Calculated properties

formula	space group	system	functional	average DOS within approximately ±0.2 eV of the Fermi level [states/eV per atom]
Hf2Rh3Zr3(100) slab	Immm	8.5 Å thick layer	DFT-PBEsol	0.891